Simulation summary

Task: estimate the r2SCAN+rVV10 result for a free-standing (0001) film of 3 cation layers cut from wurtzite (P63mc) ZnO (2×2 cell, with 2 × (OH⁻ added on the positive face and H⁺ added on the negative face) per 36 Å² cell) (remark: not checked against measurements; sensitive to the arrangement of H).
Answer: ΔE_vac (P+ surface minus P− surface) -0.83 eV

Q: What does optB88-vdW//rev-vdW-DF2 give for the reaction Ru(C6H6)(chd)* → Ru(cyclo[CCHCHCHCHCH])(chd)* + H* on Ru(0001) precovered with 2.5 CN per nm² (1.59 nm² cell, chd: 1,3-cyclohexadiene) (remark: the same calculation in rev-vdW-DF2 missed its lab check on clean surfaces' barriers)?
A: The ETS − EIS, with the adsorbed reactant as initial state is 0.76 eV and the reverse activation barrier from the separately adsorbed products is 3.49 eV.

Task: estimate the r2SCAN+rVV10 result for a stack of α-In2Se3 (fourfold side down), α-In2Se3 (fourfold side down) and α-In2Se3 (fourfold side up) (bottom to top) in AbBcA CaAbC BaCcB stacking (sites lettered from the bottom, anions in capitals) (remark: not checked against measurements; rough, as the gap is nearly or fully closed).
Answer: CBM weight on layer 2 from the bottom 8 % and CBM weight on layer 3 from the bottom 1 %

Q: What does rev-vdW-DF2//r2SCAN+rVV10 give for the reaction AlMe2(OiPr) → C5H12AlO* + H* (by C-H scission, on the surface's metal atoms; AlMe2(OiPr) = isopropoxodimethylaluminium) on bare TiN(100) (1.16 nm² cell) (remark: r2SCAN+rVV10 missed its lab check on barriers)?
A: The reaction barrier from the adsorbed state is 1.92 eV and the transition-state energy relative to the separated reactants is -0.52 eV.

Q: What does r2SCAN-D4//ωB97X-D3(BJ) give for the gas-phase dissociative electron attachment e⁻ + AlH2(NEtMe) → AlH(NEtMe) + H⁻ (remark: not checked against measurements)?
A: The thermochemical threshold Eth(0 K) is 2.77 eV.

Task: estimate the B3LYP-D4/C-PCM with 12 explicit outer waters result for [PtCl3(OH)(H2O)2](aq) (octahedral, singlet).
Answer: d_avg(Pt–Cl) 2.345 angstrom, average platinum–hydroxide bond distance 1.984 angstrom, average Pt–O distance to the coordinated water molecules 2.067 angstrom, number of hydrogen bonds donated to outer-sphere water molecules 4 and no. of H-bonds accepted from outer H₂O 4

Q: What does a collision-limit estimate on ωB97M(2)//PBE0-D3(BJ) give for the gas-phase reaction Ir(EtCp)(CO)2 → Ir(CO)2 + EtCp (remark: not checked against measurements; far from the other functionals; spin-orbit coupling is treated only roughly)?
A: The log10(k∞,max/s⁻¹) at 200 °C is -27.9, the log10(k∞,max/s⁻¹) at 300 °C is -19.6 and the log10(k∞,max/s⁻¹) at 400 °C is -13.8.

Q: What does HSE06 give for the H-decorated N_O defect in the near-interface region of a-Al2O3 on bixbyite In2O3(001) (2.5 Å into the bixbyite In2O3 from interface 1) (remark: one site in one model; a metastable level; the passivant doesn't stay bonded at the defect; its depth differs with its charge; this method missed its lab check)?
A: The thermodynamic charge transition level ε(+2/+1) above the valence-band maximum of bixbyite In2O3 is 0.54 eV.

Q: What does r2SCAN + a Boltzmann size-effect model give for γ′-Cu3Al ((001) top surface, current in that plane and perpendicular to [100], single crystal with fully diffuse surfaces, with the a axis shorter than b) (remark: not checked against measurements; its bulk resistivity comes from a calculation that missed its lab check)?
A: The resistivity of a 5 nm wide square wire at 295 K is 20.9 μΩ·cm, the resistivity of a 10 nm wide square wire at 295 K is 13.3 μΩ·cm and the resistivity of a 20 nm wide square wire at 295 K is 9.28 μΩ·cm.

Task: estimate the rev-vdW-DF2 result for a single Ir adatom on bare β-Si3N4(0001) (remark: the same calculation in r2SCAN+rVV10 missed its lab check on barriers; the surface is metastable, as it has a lower form).
Answer: adatom migration barrier for hopping in the most favorable direction 2.622 eV

Q: What does RPBE//rev-vdW-DF2 give for SiCl3 adsorbed on Si-terminated ZrSi2(021) (axes c < a < b) (remark: the same calculation in rev-vdW-DF2 missed its lab check)?
A: The formation energy relative to HCl(g), SiH4(g) and H2(g) is -2.37 eV.

Task: estimate the HSE06 on r2SCAN geometries result for an In atom (bonded to 6 O at 2.11 to 2.23 Å) in amorphous mixed oxide of indium, gallium and zinc in the atomic proportions 10:1:1 (defect-free, quenched sample 3) (remark: such values missed their lab check, which had only other elements; a learned potential made the glass).
Answer: C_Q (e²qQ/h) of ¹¹⁵In 154 MHz

Q: What does HSE06 on r2SCAN+rVV10 geometries give for zinc blende Zn0.67Mg0.33O doped with 8.33% Sr on the cation sites (stress-free, one quasi-random Zn28Mg16Sr4O48 cell) (remark: not checked against measurements)?
A: The energy relative to the wurtzite-type (B4) structure is 29.5 meV per formula unit.

Task: estimate the RPBE//rev-vdW-DF2 result for H adatom on Mo(110) already carrying 5.3 Br atoms/nm² (1.12 nm² cell) (remark: the same calculation in rev-vdW-DF2 missed its lab check on clean surfaces).
Answer: H2(g)-referenced formation energy -0.44 eV and adsorption energy relative to that on the clean surface (positive = destabilized) 0.14 eV

Task: estimate the r2SCAN result for the Be(Si)–O(i) center in 4H-SiC (4H polytype, charge -2, Cs symmetry, local vibrational mode: the 2nd highest of 5, mostly of atoms other than the defect's O and Be).
Answer: harmonic vibrational frequency 1015 cm-1 and harmonic vibrational frequency with carbon-13 substituted for carbon-12 at a neighbouring site 1.87 Å from the defect's beryllium atom 988 cm-1

Q: What does r2SCAN give for a suspended 1.28 nm diameter [010]-oriented nanowire of NiSi (Pnma, #62) (36 atoms per repeat, as Ni18Si18)?
A: The fraction of bulk bonds broken in the ideal cut (bond cutoff 2.72 Å) is 19 % and the ratio of undercoordinated to total atoms Nuc/N_tot for the ideal bulk truncation is 53 %.